DFT results

Rh6ScP4 [P-6] by r2SCAN, for the best-conducting or the mean polarisation → ħω_p of the lowest plasmon (most conductive polarisation or polarisation average) 22.67 eV
hexagonal lutetium disilicide by r2SCAN+rVV10, for the best-conducting or the mean polarisation → ħω_p of the lowest plasmon (most conductive polarisation or polarisation average) 16.97 eV
Pt2KAs2 [C2/m] by r2SCAN+rVV10, for the best-conducting or the mean polarisation (remark: above a zero of ε1 at 1.58 eV that is too damped to count) → ħω_p of the lowest plasmon (most conductive polarisation or polarisation average) 13.84 eV
Hf3YS6 [C2/m] by r2SCAN, for the best-conducting or the mean polarisation → ħω_p of the lowest plasmon (most conductive polarisation or polarisation average) 1.93 eV
Tl2Pd [Fm-3m] by r2SCAN, for the best-conducting or the mean polarisation → ħω_p of the lowest plasmon (most conductive polarisation or polarisation average) 9.83 eV
Cu4BaRaAs4 [Cmmm] by r2SCAN, for the best-conducting or the mean polarisation → ħω_p of the lowest plasmon (most conductive polarisation or polarisation average) 1.68 eV
B2 RhY [Pm-3m] by r2SCAN, for the best-conducting or the mean polarisation → ħω_p of the lowest plasmon (most conductive polarisation or polarisation average) 10.46 eV
Sn4As3 [R-3m] by r2SCAN+rVV10, for the best-conducting or the mean polarisation (remark: above a zero of ε1 at 0.78 eV that is too damped to count) → ħω_p of the lowest plasmon (most conductive polarisation or polarisation average) 15.72 eV